First-principles data

Compound	Space group	System	Method	Remark	Result
c-Si	-	Se_Si–N_i center, charge +1, Cs symmetry, local vibrational mode: the highest of 3	HSE06 at r²SCAN's lattice	-	harmonic vibrational frequency (64-site supercell, single k-point) 1061 cm^-1
OH-terminated α-cristobalite SiO2(101) with 4.9 single Si-OH groups per nm²	-	band of the bend of OH bonded to Si (mixed with the Si-O stretch of OH bonded to Si; the lower in wavenumber of 2 such; 4 modes per cell) at the reacting site before the step O-H* + SiMe3Cl → O-SiMe2Cl* + CH4, simulation cell of 1.6 nm²	rev-vdW-DF2	such values missed their lab check in r2SCAN+rVV10	ω_harm (intensity-weighted mean) 904 cm^-1
hydroxylated α-Al2O3(0001), with 15.3 bridging OH per nm²	-	band of the O-H stretch of OH bonded to two Al (the lower in wavenumber of 2 such; one mode per cell) at the reacting site before the step O-H* + SiMe3Cl → O-SiMe3* + HCl, 1.4 nm² cell	GGA-PBEsol	such values missed their lab check in r2SCAN+rVV10	harmonic frequency ω 3674 cm^-1
monoclinic O2Zr	-	C_O–Mg_Zr center, charge +4, at a 3-fold site of O, C1 symmetry, local vibrational mode: the 2nd highest of 3	HSE06 at r²SCAN's lattice	its lab check passed, but had no case like this	harmonic frequency ω 1502 cm^-1
(0001)-oriented β-Si3N4 with 6.0 NH2 and 6.0 NH surface species per nm²	-	band of the rock of NH2 bonded to Hf and Si (mixed with the twist of NH2 bonded to Hf and Si; one mode per cell) at the reacting site after the step N-H* + Hf(OMe)4 → N-Hf(OMe)3* + MeOH, simulation cell of 1.5 nm²	r²SCAN+rVV10	such values missed their lab check in r2SCAN+rVV10; the product may have lower forms; less sure, as it couples to atoms that were held	harmonic frequency ω 862 cm^-1
hydroxyl-terminated monoclinic HfO2(-111) with 2.3 terminal and 2.3 bridged OH per nm²	-	band of the bend of OH bonded to two Hf (the lower in wavenumber of 2 such; one mode per cell) at the reacting site after the step O-H* + SiMe2(NMe2)2 → O-SiMe2(NMe2)* + HNMe2, simulation cell of 1.3 nm²	rev-vdW-DF2	such values missed their lab check in r2SCAN+rVV10; the product may have lower forms	harmonic frequency ω 736 cm^-1
Ge(100)-(2×1), with one H on each dimer atom	-	band of the bend of GeH bonded to three Ge (6 modes per cell) at the reacting site before the step Ge-H* + MoO2Cl2 → Ge-MoO2Cl* + HCl, 1.3 nm² cell	rev-vdW-DF2	-	ω_harm (intensity-weighted mean) 516 cm^-1
β-Ga2O3	C2/m	H_i center, charge +1, Cs symmetry, local vibrational mode: the 2nd highest of 3, a bend or wag of H across its bond to O	r2SCAN meta-GGA	-	harmonic frequency ω 1395 cm^-1; harmonic LVM frequency ω after D-for-H substitution at the defect 1008 cm^-1; harmonic wavenumber after ¹⁶O → ¹⁸O isotopic substitution of one oxygen atom 1.06 Å from the defect's hydrogen 1393 cm^-1
4H-CSi	-	H_i center, 4H polytype, charge -1, C3v symmetry, local vibrational mode: the highest of 2	PBEsol at r²SCAN's lattice	-	harmonic vibrational frequency (96-site supercell, single k-point) 1453 cm^-1
zinc-blende GaAs	F-43m	Be on Ga's site, charge -1, Td symmetry, local vibrational mode: the only one, 3-fold degenerate	r2SCAN meta-GGA	-	harmonic frequency ω 468 cm^-1; harmonic vibrational frequency (64-site supercell, single k-point) 469 cm^-1
gaseous Ge(OH)⁻	-	triplet, anion of: hydroxogermanium	ωB97X-D3(BJ)	-	harmonic vibrational wavenumber (mode 1 of 3, in increasing order) 531 cm^-1; harmonic vibrational wavenumber (mode 2 of 3, in increasing order) 773 cm^-1; harmonic vibrational wavenumber (mode 3 of 3, in increasing order) 3893 cm^-1
bare AlN(10-10)	-	gain peak (mostly the antisymmetric C-H stretch of CH3 bonded to Si) in the infrared difference spectrum (after less before, reacting groups only, field normal to the surface, 20 cm-1 line width) of the step SiMe3(NMe2) → SiMe3* + NMe2*, simulation cell of 0.9 nm²	r²SCAN+rVV10	the product may have lower forms	harmonic frequency ω 3095 cm^-1